DFT results

Compound; Symmetry; Case; Functional; Remark; Result
Zn4HgCd3Se8; R3m; neutral cadmium self-interstitial, 32-atom host supercell, chemical potentials taken from the elemental phases; r²SCAN+SOC; doubtful: it includes the strain energy of another functional's geometry; defect formation energy 1.20 eV
AlInPAs; R3m; neutral aluminum vacancy defect, 28-atom host supercell, chemical potentials taken from the elemental phases; MACE-MPA-0+D3(BJ) (machine-learned potential); -; defect formation energy 2.88 eV
ilmenite-type MgGeO3; R-3; (0001) surface, 13.8 Å film; r²SCAN; doubtful: it includes the strain energy of another functional's geometry; surface energy 1.15 J/m2
Hg2Cd2SeTe3; R3m; aluminum dopant on a mercury site (next to 4 Te), sublattice concentration 1/8; r²SCAN; -; substitution energy -0.42 eV
ordered AlAs0.5Sb0.5; R3m; -; PBEsol+D3(BJ); doubtful: it includes the strain energy of another functional's geometry; energy of formation -0.16 eV/atom
Zn3CdSeSTe2; Cm; bromine dopant on a sulfur site, sublattice concentration 1/4; DFT-LDA; -; "calculated widest gap near the Fermi level 0.506 eV; calculated gap between filled and empty levels 0.000 eV"
SnGeSeTe; R3m; neutral Sn-on-Ge antisite, 28-atom cell, from the pure elements; revTPSS; doubtful: it includes the strain energy of another functional's geometry; defect formation energy -0.29 eV
ordered In0.5Ga0.5Se; -; 2D sheet; GGA-PBE; doubtful; ionization energy 5.65 eV